Calculated properties

At the PBE level, TlYbI3 (Cmcm) shows a calculated min. direct gap of 0.64 eV.

According to HSE06, Tl3Bi2O4Br3 (P4/mmm) has a calculated min. direct gap of 2.65 eV.

At the HSE06 level, Rb2WBr6Cl (I41/amd) shows a calculated min. direct gap of 1.23 eV.

At the HSE06 level, Cd3AsSe4Br (P63mc) shows a calculated min. direct gap of 2.90 eV.